First-principles data

(100) PtGaSe surface in #14 by r2SCAN → ionization potential 5.52 eV
(011) TlCaPb2SnV3O12 surface in #2 by r2SCAN → ionization potential 6.26 eV